{"formula": "Sb₂GaPAs₂", "sg": "Immm", "case": "at 2 GPa", "xc": "r²SCAN", "mean density of states in a window of roughly ±0.2 eV centred on E_F [states/eV per atom]": 0.371}
{"formula": "NiCdO₄ (nickel cadmium oxide)", "sg": "Amm2", "case": "at 5 GPa", "xc": "PBE+D3(BJ)", "mean density of states in a window of roughly ±0.2 eV centred on E_F [states/eV per atom]": 0.487, "spin polarisation of the electronic states near the Fermi level [%]": -16.23, "highest spin moment of any atom [μB]": 0.165}
{"formula": "Ti₂SiPb", "sg": "P6̄m2", "case": "-1.5% biaxial strain in the (0001) plane", "xc": "PBE", "mean density of states in a window of roughly ±0.2 eV centred on E_F [states/eV per atom]": 0.741, "strain energy per atom [meV/atom]": 4.100, "average in-plane normal stress (+ tensile, − compressive) [GPa]": -1.300}
{"formula": "Ti2CS", "sg": "P63/mmc", "case": "at 4 GPa", "xc": "revTPSS", "mean density of states in a window of roughly ±0.2 eV centred on E_F [states/eV per atom]": 0.245}
{"formula": "TaVS₈ (tantalum vanadium sulfide)", "sg": "P422", "xc": "PBEsol", "mean density of states in a window of roughly ±0.2 eV centred on E_F [states/eV per atom]": 0.323}
{"formula": "Cd₂InSbO₂", "sg": "I4/mmm", "xc": "PBE", "mean density of states in a window of roughly ±0.2 eV centred on E_F [states/eV per atom]": 0.137}
{"formula": "InSb₃SeTe₅", "sg": "Cm", "case": "on the lattice of BiSb3SeTe5", "xc": "LDA", "remark": "doubtful", "mean density of states in a window of roughly ±0.2 eV centred on E_F [states/eV per atom]": 0.193}
{"formula": "CaMgHfGe₂ (calcium magnesium hafnium germanide)", "sg": "Cmmm", "case": "-2% biaxial strain in the (001) plane", "xc": "r²SCAN", "mean density of states in a window of roughly ±0.2 eV centred on E_F [states/eV per atom]": 0.232}